Simulation summary

We ran r²SCAN with half a core hole on an O atom (neighbours Ga at 1.86 Å (which has 4 O), In at 2.09 Å (5 O), In at 2.21 Å (6 O)) in low-density non-crystalline InGaZnO<sub>4</sub> (mass density 4.75 g/cm³) (no defects, quench #8, broadening = 1 eV, energy calibrated to expt. ZnO peak) (remark: such values missed their lab check; a learned potential made the glass) and found that its onset of the O K-edge absorption (where the cross-section reaches 0.25 Mb) is 531.34 eV, its centroid of the O K-edge absorption (over 528 to 548 eV) is 538.47 eV, its peak energy of the O K-edge absorption (1st of 3 peaks) is 534.2 eV, its peak energy of the O K-edge absorption (2nd of 3 peaks) is 535.7 eV and its peak energy of the O K-edge absorption (3rd of 3 peaks) is 538.4 eV.